DFT results

With r2SCAN+rVV10, against HSE06's band edges, we obtain for H_i in ordered AlSb0.5As0.5 (#5) a depth of the deepest CTL from the closest band edge of 0.61 eV, a donor depth below E_c of 1.17 eV, an acceptor level position above E_v of 0.61 eV and a ΔE_form(H_i, q = +1) at the VBM of 1.20 eV.
Calculations on Bi2SF4 (P-3m1) with G₀W₀@r2SCAN yield a computed G₀W₀ quasiparticle band gap of 3.36 eV.
With r2SCAN+rVV10, we obtain for NaTi5O4 (R-3m) a magnetic moment per atom of 0.00 Bohr magnetons per atom.
Calculations on AgIn8Al7O24 (#187) with r2SCANh yield a cell volume per atom of 11.0 Å3/atom.
Calculations on CaZr2O5 (#63) with r²SCAN yield a magnetic moment per atom of 0.00 Bohr magnetons per atom.
With r²SCAN, we obtain for Ac2C3 (I-43d) a cell volume per atom of 19.4 Å3/atom.
With r²SCAN, we obtain for ZrNb4Si2Sb (#140) a magnetic moment per atom of 0.00 Bohr magnetons per atom.
Calculations on ZrSi2O6 (#15) with HSE06 yield a computed E_g^dir of 6.88 eV.
With the study of adsorption in HSE06 (starting from r2SCAN's structures), we obtain for PrCuGeH(01-12) surface (#164) a HSE06 ΔE_ads(H) of -0.44 eV, a HSE06 ΔE_ads(S) of -1.64 eV and a difference in adsorption energies (H minus S) at the HSE06 level of 1.20 eV.
Calculations on Ni4ZnGa6Ge2 (#166) with r²SCAN yield an E_f of -0.19 eV per atom.
With an estimate of Ce³⁺'s light (r2SCAN+U ΔSCF and a learned potential's force constants, scaled to measurement), we obtain for Ba2Si3O8 (#14) a predicted energy of the 5d–4f luminescence of Ce³⁺ of 3.79 eV.
Calculations on Co5Ir2Pd8 (#2) with r²SCAN yield an E_f of 0.02 eV per atom.
Calculations on Ti4VN5 (#71) with r²SCAN yield a cell volume per atom of 9.4 Å3/atom.
Calculations on Ga12SbAs2P9 (#8) with r2SCAN+rVV10 yield a bulk modulus B of 83 GPa.
With r²SCAN, we obtain for CaNd2Pt2 (R-3) a cell volume per atom of 26.0 Å3/atom.
With PBEsol against the same mixture relaxed again, we obtain for TcTe7S4O27F (P1) (compare: mixture) a formation energy with respect to competing phases (PBEsol) of 65 meV atom⁻¹.
Calculations on CaSn(PO4)2 (C2/m) with an estimate of Ce³⁺'s light (r2SCAN+U ΔSCF and a learned potential's force constants, scaled to measurement) yield a predicted energy of the 5d–4f luminescence of Ce³⁺ of 3.82 eV.
With r²SCAN, we obtain for Ni2SiP (#62) a cell volume per atom of 12.4 Å3/atom.
With r²SCAN, we obtain for In4Sn3Ta3S20 (Pm) an E_f of -0.68 eV per atom.
Calculations on Y2Si3O3N4 (P-421m) with an estimate of Ce³⁺'s light (r2SCAN+U ΔSCF and a learned potential's force constants) yield an estimated Ce³⁺ Stokes shift of 0.23 eV and an estimated bandwidth of each component of the Ce³⁺ emission doublet at room temperature of 208 meV.
With HSE06, we obtain for AgHg2GaS4 (#121) a computed band-gap energy of 1.19 eV.
Calculations on CaBeAlPN4 (P31) with DD-r2SCANH yield a computed band-gap energy of 5.76 eV.
Calculations on Va_O⁰ in Bi4Ti9O18 (#2) (O-rich) with PBEsol yield a formation energy E_f of 5.36 eV.
Calculations on Heusler MgNi2In(110) surface (#225) (no spin) with r²SCAN yield a vacuum work function of 4.28 eV.